{"formula": "otherwise H-terminated Si(110)", "case": "reaction SiH3CH3(g) → SiH3* + CH3* (dissociative adsorption) at two top atoms that face each other across a trough (bare Si and bare Si), 1.25 nm² supercell", "xc": "RPBE//r2SCAN+rVV10", "remark": "not checked against measurements", "adsorption energy before reaction (negative if bound) [eV]": 0.12, "energy change on going from the separated reactants to the product [eV]": -1.51}
{"formula": "α-cristobalite SiO2(101) with 4.9 single silanols per nm²", "case": "reaction O-H* + SnMe(NMe2)3 → O-SnMe(NMe2)2* + HNMe2 (first ligand exchange), 1.63 nm² cell", "xc": "RPBE//r2SCAN+rVV10", "remark": "not checked against measurements", "reactant adsorption energy (negative if bound) [eV]": -0.23, "E(separated products) − E(separated reactants) [eV]": -0.79, "net energy change from isolated reactants to isolated products at the most favorable site examined [eV]": -0.68, "energy change on going from infinitely separated reactants to surface-bound products, before any desorb [eV]": -0.32, "gaseous product desorption energy [eV]": -0.47}
{"formula": "β-Si3N4(0001) (NH2: 6.0/nm², NH: 6.0/nm²)", "case": "reaction N-H* + In(NMe2)3 → N-In(NMe2)2* + HNMe2 (first ligand exchange), cell area 1.50 nm²", "xc": "RPBE//r2SCAN+rVV10", "remark": "not checked against measurements", "reactant adsorption energy (negative if bound) [eV]": 0.18, "E(separated products) − E(separated reactants) [eV]": -0.28, "net energy change from isolated reactants to isolated products at the most favorable site examined [eV]": 0.12, "energy change on going from infinitely separated reactants to surface-bound products, before any desorb [eV]": -0.17, "gaseous product desorption energy [eV]": -0.11}
{"formula": "bare Ge(111), with adatoms and rest atoms (2×2)", "case": "etch step PF3(g) → F (on 1 Ge) + PF2 (on 1 Ge) (PF3 breaking its P-F bond), cell area 1.66 nm²", "xc": "rev-vdW-DF2//r2SCAN+rVV10", "remark": "not checked against measurements", "reactant adsorption energy (negative if bound) [eV]": -0.29, "E_rxn (product minus isolated reactants) [eV]": 0.01}